DFT results

## In2O3:Re (Ia-3, [Re] = 9.5×10²⁰ cm⁻³, 3.12% of In sites), periodic array of neutral dopants, site beside 6 O, at the undoped r2SCAN lattice, site symmetry -3, no spin-orbit coupling
r2SCAN results
remark: not checked against measurements
theoretical VBM-referenced mean energy of the in-gap impurity band (IB) for majority spin: 1.40 eV
theoretical minimum energy E_min of the impurity-derived majority-spin gap states (vs. VBM): 1.25 eV
theoretical in-gap IB maximum, E_max − Ev (majority spin): 1.48 eV
fractional occupancy f of the majority-spin impurity band within the gap: 100 %
Re-projected weight of the in-gap impurity band (majority spin): 65 %
projection of the spin-up (majority) in-gap impurity band onto the atoms adjacent to Re: 18 %

## SiGe (space group F-43m) doped with 3.7×10²⁰ cm⁻³ Cd occupying 1.56% of the Ge sublattice, ordered alloy, periodic array of neutral dopants, at the undoped r2SCAN lattice, no spin-orbit coupling
TASK on r2SCAN geometries results
remark: not checked against measurements; its carriers are neither clearly free nor bound; the valence band edge is ill-defined
theoretical VBM-referenced mean energy of the in-gap impurity band (IB) for majority spin: 0.10 eV
theoretical minimum energy E_min of the impurity-derived majority-spin gap states (vs. VBM): 0.00 eV
theoretical in-gap IB maximum, E_max − Ev (majority spin): 0.27 eV
fractional occupancy f of the majority-spin impurity band within the gap: 43 %
Cd-projected weight of the in-gap impurity band (majority spin): 13 %
projection of the spin-up (majority) in-gap impurity band onto the atoms adjacent to Cd: 20 %

## heavily Ge-doped InAlP2 (P-4m2) with 3.12% substitution on the Al sublattice (3.4×10²⁰ cm⁻³), ordered alloy, periodic array of neutral dopants, at the undoped r2SCAN lattice, no spin-orbit coupling
LAK on r2SCAN geometries results
remark: not checked against measurements
theoretical VBM-referenced mean energy of the in-gap impurity band (IB) for majority spin: 1.76 eV
theoretical minimum energy E_min of the impurity-derived majority-spin gap states (vs. VBM): 1.54 eV
theoretical in-gap IB maximum, E_max − Ev (majority spin): 1.82 eV
fractional occupancy f of the majority-spin impurity band within the gap: 99 %
Ge-projected weight of the in-gap impurity band (majority spin): 29 %
projection of the spin-up (majority) in-gap impurity band onto the atoms adjacent to Ge: 45 %